[RPBE ΔSCF on r²SCAN+rVV10 geometries] bare Mo(110), O atom (bonded to C, and to Mo of the surface; one of 2 alike) of intact adsorbed dicobalt hexacarbonyl tert-butylacetylene, coverage 0.65 per nm² (remark: not checked against measurements; partly dissociated, with a bond stretched by over 18%): ΔEB(O 1s) + Φ(adsorbate-free surface), relative to gaseous Co2(CO)6(HC≡CtBu), O bonded to C = -4.13 eV
[PBEsol ΔSCF on r²SCAN+rVV10 geometries] α-Al2O3 (0001) (hydroxylated, bridging OH: 15.3 nm⁻²), O atom (bonded to C and Ti; accepting 2 H bonds from O; one of 4 alike) of intact adsorbed Ti(OMe)4, surface concentration Γ = 0.73 nm⁻² (remark: not checked against measurements): core-level O 1s binding-energy shift (relative to O bonded to C and Ti in gaseous Ti(OMe)4) = -0.82 eV
[r²SCAN ΔSCF] amorphous indium gallium oxide with an atomic In:Ga ratio of 2:1, O atom (of a hydroxyl; neighbours Ga at 1.96 Å (which has 5 O), Ga at 2.28 Å (5 O), In at 2.28 Å (6 O); H at 0.990 Å; 0.99 Å from the defect) at interstitial H (charge +1; as a hydroxyl; nearest metals Ga at 2.4 Å, In at 2.6 Å, Ga at 2.7 Å, In at 2.7 Å and Ga at 2.8 Å) (remark: a learned potential made the glass; without the cell's charged background, about 0.2 eV higher per unit of positive charge): core-electron binding energy shift ΔCEBE of O 1s from the O mean in the defect-free film = 1.93 eV
[HSE06 ΔSCF on r²SCAN geometries] amorphous indium gallium oxide with an atomic In:Ga ratio of 1:1, O atom (neighbours Ga at 1.86 Å (which has 4 O), Ga at 1.95 Å (4 O), In at 2.06 Å (6 O); 2.61 Å from the defect) at an O vacancy holding two H (charge 0; as two H on metals; the missing O was bonded to 2 In and 1 Ga; nearest metals Ga at 1.7 Å, In at 2.2 Å, In at 2.2 Å, In at 3.6 Å and Ga at 3.7 Å) (remark: not checked against measurements; a learned potential made the glass): core-electron binding energy shift ΔCEBE of O 1s from the O mean in the defect-free film = -0.30 eV
[PBEsol ΔSCF on r²SCAN geometries] monoclinic hafnium oxide (space group P21/c), lanthanum on the hafnium site neighboring tantalum on the hafnium site, charge 0, atom: O with 1 Ta at 1.96 Å and 2 Hf at 2.13 to 2.18 Å, 2.0 Å from the defect (remark: such values missed their lab check): O 1s BE shift referenced to the same crystallographic site in the pristine host = 0.37 eV, O 1s core-level binding energy shift relative to the average over O sites in the perfect crystal = 0.13 eV
[r²SCAN ΔSCF on r²SCAN+rVV10 geometries] Ru(0001) surface with a 1/4 ML p(2×2) oxygen adlayer in hcp hollow sites, O atom (bonded to H and P; donating an H bond to O; one of 2 alike) of intact adsorbed BuPO3H2, surface concentration Γ = 0.57 nm⁻² (remark: not checked against measurements): core-level O 1s binding-energy shift (relative to O bonded to H and P in gaseous BuPO3H2, after adding the adsorbate-free surface's work function) = -1.53 eV, initial-state part of the O 1s shift (relative to O bonded to H and P in gaseous BuPO3H2, after adding the adsorbate-free surface's work function) = 0.55 eV, final-state (screening) part of the O 1s shift (relative to O bonded to H and P in gaseous BuPO3H2, after adding the adsorbate-free surface's work function) = -2.08 eV
[r²SCAN ΔSCF on r²SCAN+rVV10 geometries] α-cristobalite SiO2(101) surface with 4.9 Cl atoms per nm², O atom (in O3; bonded to 2 O) of reacted O3 (turned into ClO3 (with Cl from the slab, on Si)), surface concentration Γ = 0.61 nm⁻² (remark: not checked against measurements; other products may be lower; less sure, as electrons probably drifted into a level that the hole pulls down): oxygen 1s core-level binding-energy shift relative to O bonded to 2 O in gaseous O3 = -5.55 eV, final-state relaxation contribution to the O 1s core-level shift, referenced to O bonded to 2 O in the free O3 molecule = -2.69 eV
[r²SCAN ΔSCF] amorphous InGaZnO_x (In/Ga/Zn molar ratio 4/1/1), O atom (neighbours Ga at 1.83 Å (which has 4 O), In at 2.06 Å (5 O), In at 2.11 Å (5 O); 2.66 Å from the defect) at an O vacancy (charge +2; the missing O was bonded to 2 In and 1 Ga; nearest metals In at 2.3 Å, Ga at 2.6 Å, In at 2.8 Å, Zn at 3.0 Å and In at 3.8 Å) (remark: not checked against measurements; a learned potential made the glass; without the cell's charged background, about 0.2 eV higher per unit of positive charge): core-electron binding energy shift ΔCEBE of O 1s from the O mean in the defect-free film = 0.24 eV
[r²SCAN ΔSCF on HSE06 geometries] Al2O3 on (001) silicon, O atom (bonded to 1 Si at 1.80 Å and 2 Al at 1.84 to 1.95 Å; 1.8 Å from the defect's centre; 1.6 Å into the amorphous Al2O3 from the interface) at a Si dangling bond (backed by two Si and one O) (charge +1; 0.1 Å into the Si from the interface) in a stack (remark: atoms' shifts narrowly missed their lab check; one small model of the interface): O 1s CLS vs. mean BE inside defect-free a-Al2O3 = 1.09 eV
[r²SCAN ΔSCF] amorphous gallium zinc oxide with an atomic Ga:Zn ratio of 1:2, O atom (neighbours Ga at 1.85 Å (which has 3 O), Ga at 1.90 Å (4 O), Ga at 1.90 Å (4 O); 1.91 Å from the defect) at an O vacancy holding one H (charge +1; as H on metal; the missing O was bonded to 3 Ga; nearest metals Ga at 1.8 Å, Ga at 1.9 Å, Ga at 2.5 Å, Zn at 3.4 Å and Zn at 3.6 Å) (remark: not checked against measurements; a learned potential made the glass; includes a lasting rearrangement of the glass; without the cell's charged background, about 0.2 eV higher per unit of positive charge): core-electron binding energy shift ΔCEBE of O 1s from the O mean in the defect-free film = 0.92 eV
[r²SCAN ΔSCF on HSE06 geometries] amorphous HfO2 on amorphous InGaZn4O7, O atom (bonded to 3 Hf at 1.96 to 2.17 Å; 3.1 Å from the defect's centre; 5.8 Å into the amorphous HfO2 from the other interface) at an O vacancy (charge +2; 3.7 Å into the amorphous HfO2 from the interface) in a stack (remark: atoms' shifts narrowly missed their lab check; one small model of the interface; includes a wider rearrangement of the stack; atoms move off their sites; the defect has rebonded away from its first site): O 1s CLS vs. mean BE inside defect-free a-HfO2 = 0.12 eV
[LAK ΔSCF on r²SCAN geometries] amorphous InGaZnO_x (In/Ga/Zn molar ratio 2/1/3), O atom (neighbours In at 2.15 Å (which has 6 O), In at 2.15 Å (6 O), In at 2.18 Å (5 O), In at 2.19 Å (5 O); 2.98 Å from the defect) at an O vacancy holding one H (charge +1; as H on metal; the missing O was bonded to 2 In and 2 Zn; nearest metals Zn at 2.0 Å, In at 2.3 Å, In at 2.3 Å, Zn at 3.0 Å and Zn at 3.1 Å) (remark: not checked against measurements; a learned potential made the glass; without the cell's charged background, about 0.2 eV higher per unit of positive charge): core-electron binding energy shift ΔCEBE of O 1s from the O mean in the defect-free film = 0.39 eV
[HSE06 ΔSCF] non-crystalline Al2O3 layer over a non-crystalline InGa3Zn2O8 underlayer, O atom (bonded to 3 Al at 1.77 to 1.87 Å; 2.4 Å from the defect's centre; 5.3 Å into the amorphous Al2O3 from the other interface) at an O vacancy (charge 0; 5.2 Å into the amorphous Al2O3 from the interface) in a stack (remark: atoms' shifts narrowly missed their lab check; one small model of the interface): O 1s CLS vs. mean BE inside defect-free a-Al2O3 = -0.09 eV
[PBEsol ΔSCF on HSE06 geometries] m-HfO2(001) on a-SiO2, O atom (bonded to 3 Hf at 2.01 to 2.09 Å; 2.4 Å from the defect's centre; 3.3 Å into the monoclinic HfO2 from the interface) at an O vacancy (charge 0; 2.5 Å into the monoclinic HfO2 from the interface) in a stack (remark: atoms' shifts narrowly missed their lab check; one small model of the interface): O 1s BE shift vs. the same atom without the defect = 0.03 eV, O 1s binding-energy shift excluding final-state screening, vs. the same atom with no defect = 0.14 eV, final-state relaxation contribution to the O 1s BE shift vs. the same atom with no defect = -0.11 eV
[LAK ΔSCF on r²SCAN geometries] amorphous In-Ga-Zn oxide (In:Ga:Zn = 1:4:1), O atom (neighbours Zn at 1.88 Å (which has 4 O), Ga at 1.88 Å (4 O), Ga at 1.90 Å (5 O); 2.03 Å from the defect) at an O vacancy (charge +2; the missing O was bonded to 1 In, 2 Ga and 1 Zn; nearest metals Ga at 1.9 Å, Zn at 2.2 Å, In at 2.3 Å, Ga at 2.4 Å and Ga at 3.5 Å) (remark: not checked against measurements; a learned potential made the glass; includes a lasting rearrangement of the glass; without the cell's charged background, about 0.2 eV higher per unit of positive charge): core-electron binding energy shift ΔCEBE of O 1s from the O mean in the defect-free film = 0.25 eV
[PBEsol ΔSCF on HSE06 geometries] SiO2 on (110) silicon, O atom (bonded to 2 Si at 1.61 to 1.62 Å with an angle of 165°; 2.4 Å from the defect's centre; 3.0 Å into the amorphous SiO2 from the interface) at an O vacancy (charge 0; 0.9 Å into the amorphous SiO2 from the interface) in a stack (remark: atoms' shifts narrowly missed their lab check; one small model of the interface): O 1s BE shift vs. the same atom without the defect = -0.27 eV, O 1s binding-energy shift excluding final-state screening, vs. the same atom with no defect = 0.13 eV, final-state relaxation contribution to the O 1s BE shift vs. the same atom with no defect = -0.40 eV